Ti3NbMn2 (P4/mmm) was studied in DFT-r2SCAN, where its shear modulus equals 48.0 GPa, its Young's modulus equals 128 GPa, its negative ratio of transverse to axial strain equals 0.33, its mass per unit volume equals 6.48 g/cm³, its B equals 124 GPa and its universal elastic anisotropy index equals 0.33.
CsCl-type AuLu was studied in DFT-r2SCAN, where its CIE L* equals 73, its a* equals 14, its colour coordinate b* equals 18 and its C* equals 22.
Within DFT-r2SCAN, neptunium-237 Mössbauer spectra of Np₂CeBa₃O₉ (#164) is found to have a δIS (Np, rel. to NpAl₂) of -13 mm/s.
BiTlGeS₃ (#11) was studied in r2SCAN+rVV10, where its Vzz at the Ge nucleus equals -7.98 ×10²¹ V/m², its Ge quadrupolar asymmetry parameter ηQ equals 0.07, its unsigned quadrupole coupling constant (QCC) of Ge equals 37.8 MHz and its maximum germanium nuclear quadrupole resonance (NQR) frequency equals 6.30 MHz.
Ag6InAl (P4/mmm) was studied in DFT-r2SCAN, where its resistivity–mean free path product along the worst axis equals 10.1 ×10⁻¹⁶ Ω m².
Ni3CuZn4 (I4/mmm) was studied in DFT-r2SCAN, where its D(EF) equals 0.29 per eV per atom.
Within DFT-r2SCAN, PdRhGe₂ (#26) is found to have a D(EF) of 0.30 per eV per atom.
SnSr₂Se₄ (#40) was studied in r2SCAN+rVV10, where its effective mass of electrons along the crystallographic c axis equals 0.46 mₑ, its conduction-band effective mass along a equals 0.62 mₑ and its electron effective mass along the b axis equals 0.78 mₑ.
Mg5PdAu2In2 (P4/mbm) was studied in DFT-r2SCAN, where its average interband ε₂ between 800 and 2500 nm equals 65.
Within DFT-r2SCAN, PrNi2P2 (I4/mmm) is found to have an average Pr Bader charge of 1.58 e, an average Ni Bader charge of 0.00 e and an average P Bader charge of -0.79 e.
NbNiPd (Pmmn) was studied in DFT-r2SCAN, where its wavelength at the reflectance minimum equals 480 nm and its minimum reflectance of the dip equals 54 %.
Within DFT-r2SCAN, Sc₆Si₂BiSe₃ (#12) is found to have a density of states at the Fermi level with spin-orbit coupling of 0.25 per eV per atom.